DFT results

## reaction Ir(C2H4)2(Cp)* → Ir(cyclo[CCHCHCHCH])(C2H4)2* + H* on Ir(211)
harmonic transition-state theory on RPBE//rev-vdW-DF2 results
remark: it probably has a faster way to split; no saddle was found on the path
log10 of the forward rate constant in s⁻¹ (200 °C): 9.3
log10 of the forward rate constant in s⁻¹ (300 °C): 10.1
log10 of the forward rate constant in s⁻¹ (400 °C): 10.7
log10 of the backward rate constant in s⁻¹ (300 °C, per site at unit coverages): -11.2
log10 of the reaction probability per collision from the gas (300 °C): -1.7

## amorphous In-Zn oxide (In:Zn = 2:1), O atom (neighbours In at 2.12 Å (which has 5 O), In at 2.18 Å (6 O), In at 2.22 Å (5 O), In at 2.23 Å (6 O); 2.38 Å from the defect) at an O vacancy (charge +2; the missing O was bonded to 3 In and 1 Zn; nearest metals Zn at 1.9 Å, In at 2.1 Å, In at 2.4 Å, In at 2.9 Å and In at 3.3 Å)
LAK on r2SCAN geometries results
remark: such values missed their lab check; a learned potential made the glass; includes a lasting rearrangement of the glass
quadrupole coupling C_Q of ¹⁷O: -1.59 MHz
field-gradient asymmetry η: 0.56

## C49 HfSi2 [Cmcm], r2SCAN structure, axes c < a < b
LAK + Boltzmann transport with a constant mean free path results
remark: the same calculation in r2SCAN missed its lab check; so anisotropic that a polycrystal's value can lie far from the mean
apparent carrier density from the size of the mean Hall coefficient at 295 K: 0.391 ×10²² cm⁻³
Hall mobility at 295 K per nm of mean free path: 7.38 cm²/(V s)

## copper substituted for one aluminum atom 5.5 Å beneath the aluminum-terminated (110) surface of gamma TiAl, Miller indices refer to the four-atom cell
rev-vdW-DF2 results
remark: this method missed its lab check on pure metals
substitution energy (Cu taken from solid Cu, Al returned to solid Al): 0.69 eV

## bare (111) face of copper, reaction C5HF6O2* + H2 → Hhfac + H* at a full inhibitor layer of hexafluoroacetylacetone (enol) (bound by Hhfac → C5HO2F6* + ½ H2; 2.7 per nm²), in-plane cell area 1.48 nm², pressure of the gas 10 Pa
transition-state theory on rev-vdW-DF2//r2SCAN+rVV10 results
remark: r2SCAN+rVV10 missed its lab check on layers' densities and losses; a lower path may exist
log10 of the net rate per site in s⁻¹, ignoring competing reactions (150 °C): -4.2
log10 of the net rate per site in s⁻¹, ignoring competing reactions (250 °C): -2.9
log10 of the net rate per site in s⁻¹, ignoring competing reactions (350 °C): -2.0
log10 of the net rate per site in s⁻¹, ignoring competing reactions (450 °C): -1.4

## aqueous cleavage of the Si-N bond of Si(SiH3)(NH2)2-NHSiH3 (a cluster model of silicon-rich nitride) by HF2⁻, 3 extra explicit H2O, [etchant] = 1 M, associative alternative to the lowest pathway found
ωB97M-V/C-PCM//B3LYP-D4 results
remark: this method missed its lab check; ωB97M-V's Si-N barriers are far below those from measured etch rates
Gibbs energy barrier at 25 °C (largest rise from the reactants or any minimum reached first): 79.8 kJ/mol

## amorphous Ta2O5 with 4.7 OH per nm², reaction O-H* + RuCpEt(CO)2 → O-RuEt(CO)2* + CpH (RuCpEt(CO)2 = dicarbonyl(cyclopentadienyl)(ethyl)ruthenium), 1.27 nm² cell, gas at 10 Pa
transition-state theory on ωB97M-V//r2SCAN+rVV10 results
remark: r2SCAN+rVV10 missed its lab check on sticking probabilities; one patch of a glass that a learned potential made; the slab has a lower form; with estimated vibrations
log10 of the rate constant of the reaction from the adsorbed state in s⁻¹ (250 °C): -4.0

## beta-trisilicon tetranitride [P6$_3$/m], N self-interstitial, total spin moment of 1 μB in the +2 charge state and 0 μB in the +1 charge state
HISS results
remark: such values missed their lab check
effective phonon energy (charge +2, along the +2/+1 configuration coordinate): 42 meV
relaxation energy (charge +1, from the geometry of charge +2): 1.39 eV
Huang Rhys factor (charge +1, from the geometry of charge +2): 21
effective phonon energy (charge +1, along the +2/+1 configuration coordinate): 60 meV
emission width at 0 K (electron capture at charge +2): 0.46 eV

## amorphous Al2O3 between Mo(110) electrodes with 6.2 more O per nm², model's only Mo atom bonded to nine Mo in the electrode in a stack
PBEsol on r2SCAN geometries results
remark: atoms' shifts narrowly missed their lab check; one small model of the interface; the stack has a lower, rebuilt form
initial-state Mo 3d binding-energy shift (relative to the mean line inside the electrode): -0.12 eV

## Cl replacing Ni at the (101) twin boundary in NiSi with the MnP structure, substitutional solute on the Ni sublattice at the boundary plane, 1.01 nm²/solute
r²SCAN results
remark: not checked against measurements; the solute relaxes over 1 Å off that site
segregation energy from a substitutional site in bulk NiSi (negative if bound): -2.81 eV

## the aqueous conversion of [NiF3(H2O)3]⁻ (octahedral, triplet) to [NiF3(H2O)2]⁻ (square pyramidal, triplet), balanced by liquid water
r2SCAN-D4/SMD//B3LYP-D4 with no outer waters results
remark: not checked against measurements
standard Gibbs energy change at 25 °C: 12.0 kJ/mol

## amorphous In-Ga-O with In:Ga = 1:1, O atom (bonded to 1 In and 2 Ga; to 3 Ga without the defect; 1.52 Å from the defect) at an O vacancy (charge +2; the missing O was bonded to 1 In and 2 Ga; nearest metals Ga at 1.7 Å, Ga at 1.8 Å, In at 2.1 Å, Ga at 3.0 Å and Ga at 3.2 Å)
r²SCAN results
remark: such values missed their lab check; a learned potential made the glass
quadrupole coupling C_Q of ¹⁷O: 4.05 MHz
field-gradient asymmetry η: 0.39

## SiClF$_2$(ads) → SiClF(ads) + F(ads) on Si-terminated NiSi$_2$(111)
harmonic transition-state theory on RPBE//rev-vdW-DF2 results
log10 of the forward rate constant in s⁻¹ (200 °C): 0.1
log10 of the forward rate constant in s⁻¹ (300 °C): 2.3
log10 of the forward rate constant in s⁻¹ (400 °C): 3.8
log10 of the backward rate constant in s⁻¹ (300 °C, per site at unit coverages): 4.2

## AlN(10$\bar{1}$0) passivated with NH$_2$ on Al and H on N, one on each top-layer atom, reaction N-H* + Sn(NMe2)4 → N-Sn(NMe2)3* + HNMe2 (first ligand exchange), 0.93 nm² slab cell
r2SCAN+rVV10 results
zero-point correction to the adsorption energy before reaction: 0.01 eV
zero-point correction to the reaction energy (from the separated reactants to the separated products): 0.06 eV

## amorphous Al$_2$O$_3$ with 7.2 OH/nm², inhibitor layer of iodoethane (bound by EtI + H* → C2H5* + HI), 1.11 nm² periodic slab, molecular surface concentration 0.9 nm⁻²
r2SCAN+rVV10 results
remark: one patch of a glass that a learned potential made; the slab has a lower form
fraction of the surface covered by the molecules' van der Waals spheres: 0.16
diameter of the widest opening: 9.8 Å
mean height of the molecules' top atoms above the surface: 1.9 Å

## wurtzite-structure AlN containing 4.17 at.% indium and 4.17 at.% yttrium relative to total cations, zero stress, one Al$_{44}$In$_2$Y$_2$N$_{48}$ special quasirandom structure (SQS)
r2SCAN+rVV10 results
mean Bader charge of Al: 2.50 e
mean Bader charge of In: 1.54 e
mean Bader charge of Y: 1.98 e
mean Bader charge of N: -2.44 e

## Ge(100)-(2×1), with one H on each dimer atom, band of the rock of CH3 bonded to C (the 2nd highest in wavenumber of 4 such; 3 modes per cell) at the reacting site after the step Ge-H* + Hf(NEtMe)4 → Ge-Hf(NEtMe)3* + HNEtMe, 1.3 nm² cell
rev-vdW-DF2 results
remark: not checked against measurements; the product may have lower forms
infrared intensity (per cell, field normal to the surface): 9.0 km/mol

## amorphous In-Ga-Zn oxide (In:Ga:Zn = 2:2:1), O atom (bonded to 1 In and 2 Ga; 3.34 Å from the defect) at interstitial H (charge -1; as a hydroxyl; nearest metals Ga at 2.3 Å, Ga at 2.8 Å, In at 2.9 Å, Zn at 2.9 Å and In at 3.3 Å)
r²SCAN results
remark: not checked against measurements; a learned potential made the glass; metals trap two of the electrons, and in HSE06 such forms are almost never as stable as charge +1; includes a lasting rearrangement of the glass; without the cell's charged background, about 0.2 eV higher per unit of positive charge; with the core hole its sign may differ
initial-state O 1s binding-energy shift (relative to its element's mean in the defect-free film): 0.75 eV
initial-state O 1s binding-energy shift (relative to the same atom without the defect): 0.05 eV

## gas-phase reaction B(iBu)3 → BH(iBu)2 + Me2C=CH2
ωB97M-V results
magnitude of the transition state's imaginary frequency: 134 cm-1
C-H distance in the transition state (breaking bond): 1.914 Å
B-C distance in the transition state (breaking bond): 1.855 Å
B-H distance in the transition state (forming bond): 1.224 Å

## fcc Cu(100) under a thin melt-quenched TaN layer, layer of 45 atoms per nm², mean of 2 samples, 102 Å² surface cell
r2SCAN + Boltzmann transport results
remark: this method missed its lab check; a learned potential made the layer
diffuseness 1 - p of electron scattering (share of drift momentum lost, 0 if specular): 1.022
added resistivity times thickness per surface of a thick film: 11.66 μΩ cm nm

## gaseous chlorodiethylaluminium (AlEt2Cl), C atom (bonded to 2 H, C and Al; one of 2 alike), isolated molecule
r2SCAN+rVV10 results
bond length C-H: 1.10 Å
bond length C-C: 1.53 Å
bond length C-Al: 1.95 Å

## FCC Cu(111)/HCP Ru(0001) heterointerface containing carbon at an areal density of 6.8 atoms/nm², bottom layer named first, 13:12 surface-cell coincidence, residual strain ≤ 1.4%, close-packed rows at 16° to those of the preceding crystal
PBEsol + Landauer transport results
remark: the same calculation in r2SCAN missed its lab check on sharp joins of pure metals; an idealized interface
specific resistance: 0.964 fΩ m²
mean electron reflection probability (incident from the lower Cu): 47.2 %
mean electron reflection probability (incident from the upper Ru): 65.9 %
Landauer conductance per area: 0.5861 ×10¹⁵ S/m²

## interstitial O at the coincidence interface of Al3Sc(111) with N-terminated WC-type TaN(0001), one solute atom per 0.87 nm², matched at 1:4 surface cells, rotated by 0°, TaN strained by -1.6% and -1.6%
RPBE results
remark: the same calculation in r2SCAN missed its lab check; an idealized interface, with no sites tried inside the TaN; the fracture surfaces are metastable; the conductor would break within itself first
Rice-Wang change in the work of separation per solute atom (negative if embrittling) (solute on the Al3Sc fracture surface): -0.62 eV

## H-terminated Si(110) (one H per top-layer Si atom), F atom (in CHF2; bonded to C; one of 2 alike) of reacted CF2 (turned into CHF2 (with H from the slab, on Si)), at a coverage of 0.80/nm²
HSE06 ΔSCF on r2SCAN+rVV10 geometries results
remark: not checked against measurements; other products may be lower
core-level F 1s binding-energy shift (relative to F bonded to C in gaseous CF2): -4.36 eV

## gaseous HCOOH, name: formic acid
ωB97M-V//ωB97X-D3(BJ) results
change in the cation's energy on relaxing from the neutral's geometry: -0.26 eV

## Mo(100) surface carrying 2.5 adsorbed nitrogen atoms per nm², with no termination before adsorption, reaction NH3(g) → N(surface) + 3/2 H2(g), lateral cell area of 0.79 nm²
r2SCAN+rVV10 results
remark: this method missed its lab check; r2SCAN+rVV10's magnetism here may be an artefact
mean reaction energy (from zero up to this coverage): -1.65 eV

## 2D GeS (monolayer, SnS prototype), ε$_{xx}$ = ε$_{yy}$ = -1%, geometry optimized from a polar structure
HSE06 on r2SCAN+rVV10 geometries results
remark: not checked against measurements
calculated band gap: 2.33 eV

## reaction Ru(chd)(CO)3* → Ru(chd)(CO)2* + CO* on Al-terminated RuAl(100), chd: 1,3-cyclohexadiene
harmonic transition-state theory on optB88-vdW//rev-vdW-DF2 results
remark: the same calculation in rev-vdW-DF2 missed its lab check on barriers; an adsorbed state has a lower form, perhaps behind a barrier; DFT didn't follow the whole path
log10 of the forward rate constant in s⁻¹ (200 °C): 8.6
log10 of the forward rate constant in s⁻¹ (300 °C): 9.2
log10 of the forward rate constant in s⁻¹ (400 °C): 9.6

## Ni(CO)$_4$* + O* -> Ni(CO)$_3$* + CO$_2$* on Ni (111)
harmonic transition-state theory on rev-vdW-DF2 results
remark: this method missed its lab check on barriers; the barrier may be far too high, as the path may not begin at the reactant's lowest pose; only an estimate, as no saddle converged; a reactant or product has no intact minimum
log10 of the forward rate constant in s⁻¹ (200 °C, per site at unit coverages): 2.7
log10 of the forward rate constant in s⁻¹ (300 °C, per site at unit coverages): 4.4
log10 of the forward rate constant in s⁻¹ (400 °C, per site at unit coverages): 5.7

## β-ZrF$_4$ (100) surface, reaction ZrI* + F* + SiI4(g) → ZrI2* + SiFI3(g) at a top Zr atom (originally bonded to 6 F), lateral cell area of 1.54 nm²
ωB97M-V//r2SCAN+rVV10 results
remark: not checked against measurements
reaction energy of the ligand's uptake: -0.20 eV

## the gas-phase oxygen transfer MoOCl3 + CO → MoCl3 + CO2
CCSD(T)//ωB97X-D3(BJ) results
remark: the same calculation in ωB97M-V missed its lab check on transition metals' reaction enthalpies
reaction enthalpy at 298 K: 67.2 kJ/mol

## amorphous Al$_2$O$_3$/amorphous In$_3$GaZn$_2$O$_8$ heterostructure, Zn atom (bonded to 4 O at 1.90 to 2.29 Å; 2.2 Å from the defect's centre; 3.3 Å into the amorphous In3GaZn2O8 from the interface) at an O vacancy (charge +2; 2.8 Å into the amorphous In3GaZn2O8 from the interface) in a stack
HSE06 ΔSCF results
remark: atoms' shifts narrowly missed their lab check; one small model of the interface; includes a wider rearrangement of the stack; atoms move off their sites
core-level Zn 2p binding-energy shift (relative to the same atom without the defect): 1.09 eV